First-principles data

| crystal | system | functional | mean length of its As-Ga bonds to the surface (before the kick) [Å] | length of its As-S bond to the surface (before the kick) [Å] | Bader charge of the kicked As (before the kick) [e] | mean Bader charge of the Ga bonded to it (before the kick) [e] | mean Bader charge of the S bonded to it (before the kick) [e] |
|---|---|---|---|---|---|---|---|
| GaAs(100)-(2×2), ending in As-S pairs | recoil ejection of As from the surface, kick along the outward normal to the As atom, which has 2 As-Ga and 1 As-S bonds to the surface and is outermost, 1.28 nm² cell at 0 K | r2SCAN | 2.52 | 2.36 | -0.10 | 0.77 | -0.76 |